Calculated properties

We ran DFT-PBEsol on hexagonal NbIrLi [#189] and found that its wavenumber of the lowest-lying optical phonon at the Brillouin zone centre (negative if imaginary) is -47.07 1/cm. When monoclinic Ba2V3O9 [#4] ((001)-plane biaxial strain: +1%) is calculated with DFT-PBEsol, the wavenumber of the lowest-lying optical phonon at the Brillouin zone centre (negative if imaginary) is 49.36 1/cm. We ran DFT-r2SCAN on trigonal CsRbCd2P2 [#164] and found that its wavenumber of the lowest-lying optical phonon at the Brillouin zone centre (negative if imaginary) is 44.94 1/cm, its mean κ_lat (T = 300 K) is 1.744 W/(m K), its phonon thermal conductivity κph in the plane normal to c at 300 K is 2.224 W/(m K), its κph ∥ c at 300 K is 0.786 W/(m K) and its lattice thermal conductivity (κxx + κyy + κzz)/3 at 300 K with one isotope per element is 1.763 W/(m K). When Pb2HfZrO6 [R3] is calculated with DFT-PBEsol, the wavenumber of the lowest-lying optical phonon at the Brillouin zone centre (negative if imaginary) is 86.01 1/cm, the average high-frequency dielectric constant is 5.182 and the static refractive index n(0) averaged over directions is 2.276. In experiments on unstrained CuAlS2 (chalcopyrite, I-42d), the refractive index is 2.4. We ran r²SCAN+D3(BJ) on chalcopyrite CuAlS2 [#122] (+2% uniaxial deformation along [001]) and found that its wavenumber of the lowest-lying optical phonon at the Brillouin zone centre (negative if imaginary) is 83.44 1/cm, its average high-frequency dielectric constant is 6.029, its static refractive index n(0) averaged over directions is 2.455 and its linear birefringence (e-ray index minus o-ray index) is 0.005. We ran PET-MAD-S 1.6 (machine-learned potential) on tetragonal BaSrPt [#107] and found that its wavenumber of the lowest-lying optical phonon at the Brillouin zone centre (negative if imaginary) is 45.83 1/cm. When cubic MnRh2Si [#225] is calculated with SevenNet-0 (machine-learned potential), the wavenumber of the lowest-lying optical phonon at the Brillouin zone centre (negative if imaginary) is 119.6 1/cm. When cubic Mg7ZnSn4 [#215] (constrained to the Mg7ZnGe4 lattice) is calculated with DFT-PBEsol, the wavenumber of the lowest-lying optical phonon at the Brillouin zone centre (negative if imaginary) is 38.35 1/cm. We ran vdW-DF-C09 on spinel MgTi2O4 and found that its wavenumber of the lowest-lying optical phonon at the Brillouin zone centre (negative if imaginary) is 166.0 1/cm. When Re4S4Te3Se [R3m] (+1% biaxial strain in the (0001) plane) is calculated with DFT-PBEsol, the wavenumber of the lowest-lying optical phonon at the Brillouin zone centre (negative if imaginary) is 86.84 1/cm. When monoclinic Na2Li2PtO4 [#12] is calculated with SevenNet-0 (machine-learned potential), the wavenumber of the lowest-lying optical phonon at the Brillouin zone centre (negative if imaginary) is 142.0 1/cm. When tetragonal CdHfN2 [#122] is calculated with MACE-MPA-0+D3(BJ) (machine-learned potential), the wavenumber of the lowest-lying optical phonon at the Brillouin zone centre (negative if imaginary) is 85.86 1/cm. We ran DFT (LDA) on tetragonal Cd4S2SeTe [#99] and found that its wavenumber of the lowest-lying optical phonon at the Brillouin zone centre (negative if imaginary) is 31.63 1/cm. We ran GFN1-xTB (tight binding) on cubic ZrPt7 [#225] and found that its wavenumber of the lowest-lying optical phonon at the Brillouin zone centre (negative if imaginary) is 64.39 1/cm. When PdNiAuIn [Pmmm] is calculated with SevenNet-0 (machine-learned potential) (remark: doubtful: it relaxed to a cell whose proportions differ from the given one's by over 8%), the wavenumber of the lowest-lying optical phonon at the Brillouin zone centre (negative if imaginary) is 45.50 1/cm. When tetragonal Ca3PdAg2 [#123] is calculated with PET-MAD-S 1.6 (machine-learned potential), the wavenumber of the lowest-lying optical phonon at the Brillouin zone centre (negative if imaginary) is 59.36 1/cm. When rhombohedral CdMn2ZrO6 [#146] is calculated with DFT-r2SCAN, the wavenumber of the lowest-lying optical phonon at the Brillouin zone centre (negative if imaginary) is 120.4 1/cm. We ran SevenNet-l3i5+D3(BJ) (machine-learned potential) on orthorhombic InAlS3 [#36] and found that its wavenumber of the lowest-lying optical phonon at the Brillouin zone centre (negative if imaginary) is 37.31 1/cm. We ran r²SCAN+D3(BJ) on rhombohedral Ti3S3Se2Te [#146] and found that its wavenumber of the lowest-lying optical phonon at the Brillouin zone centre (negative if imaginary) is 102.4 1/cm. When cubic RhPtAl2 [#225] is calculated with SevenNet-0 (machine-learned potential), the wavenumber of the lowest-lying optical phonon at the Brillouin zone centre (negative if imaginary) is 46.99 1/cm. When tetragonal BeAg2TiSe4 [#82] (P = 2 GPa) is calculated with DFT-r2SCAN, the wavenumber of the lowest-lying optical phonon at the Brillouin zone centre (negative if imaginary) is 25.93 1/cm, the average high-frequency dielectric constant is 8.754 and the static refractive index n(0) averaged over directions is 2.959. We ran DFT-PBEsol on trigonal AlB3P2As2 [#156] (+2% biaxial strain in (0001), no Poisson relaxation) and found that its wavenumber of the lowest-lying optical phonon at the Brillouin zone centre (negative if imaginary) is 68.51 1/cm. We ran PET-OMat-S (machine-learned potential) on tetragonal ScPt6Al [#123] and found that its wavenumber of the lowest-lying optical phonon at the Brillouin zone centre (negative if imaginary) is 75.19 1/cm. We ran DFT-PBEsol on orthorhombic perovskite LaGaO3 (applied [100]–[010] shear of +2.4%) and found that its wavenumber of the lowest-lying optical phonon at the Brillouin zone centre (negative if imaginary) is 68.66 1/cm, its average high-frequency dielectric constant is 5.081 and its static refractive index n(0) averaged over directions is 2.254.